Compound & Space group & Case & Functional & Remark & Result \\
\hline
hexagonal Ti4MgSiC2 & P-6m2 & - & hybrid DFT (HSE06) & - & calculated VBM–CBM gap 0.00 eV \\
orthorhombic AgAu2Sn intermetallic & Cmc21 & - & DFT-PBEsol & doubtful & D(E) averaged from about 0.2 eV below to about 0.2 eV above EF 0.367 states/eV per atom \\
cubic SrPtAl intermetallic & P213 & - & PET-OMat-S (machine-learned potential) & - & min. optical phonon freq. at Γ (imag. as negative) 43.49 cm-1 \\
HfO3 & Cmcm & +1% biaxial strain in the (010) plane & MACE-MPA-0+D3(BJ) (machine-learned potential) & - & elastic strain energy 1.835 meV/atom; avg. in-plane stress (+ = tension) 2.301 GPa \\
Pd4CuAu & C2/m & - & DFT-PBEsol & - & D(E) averaged from about 0.2 eV below to about 0.2 eV above EF 1.380 states/eV per atom \\
trigonal Ir7RhNi2 intermetallic & P3m1 & uniaxial strain ∥ [0001]: +3% & DFT-PBEsol & - & atomic volume 13.6 Å^3/atom \\
cubic Ti3Cr5 intermetallic & Im-3m & - & AM05 & doubtful: it includes the strain energy of another functional's geometry & ΔEf 0.10 eV per atom \\
tetragonal Ag12In3Sn intermetallic & P4/mmm & - & vdW-DF2 & - & D(E) averaged from about 0.4 eV below to about 0.4 eV above EF 0.298 states/eV per atom \\
orthorhombic barium bismuth arsenide Ba3BiAs4 & Immm & - & hybrid DFT (HSE06) & - & calculated VBM–CBM gap 0.00 eV \\
tetragonal titanium nickel silicide TiNiSi2 & P4/mmm & - & DFT-PBEsol & - & ΔEf -0.60 eV per atom \\
triclinic CuS2C2O6H6 & P-1 & - & PBEsol+SOC & doubtful & electron effective mass m* 3.64 m_0 \\
orthorhombic Y4GeBiSe2 & Cmmm & - & DFT-PBEsol & - & D(E) averaged from about 0.4 eV below to about 0.4 eV above EF 0.306 states/eV per atom; ΔE vs. P2/m order -30.24 meV/atom \\
InAl3Sb3As & P3m1 & +2% biaxial strain in the (11-20) plane & MS-B86bl & - & atomic volume 30.4 Å^3/atom \\
trigonal barium calcium copper arsenide BaCaCu2As2 & P-3m1 & - & r2SCAN+D3(BJ) & - & D(E) averaged from about 0.2 eV below to about 0.2 eV above EF 0.104 states/eV per atom \\
cubic ZrPdAuIn intermetallic & F-43m & under biaxial strain of +2% in the (111) plane & r2SCAN-L & - & atomic volume 19.3 Å^3/atom \\
monoclinic SrMgNiPdSi2 & Cm & - & DFT (r2SCAN) & - & atomic volume 18.5 Å^3/atom \\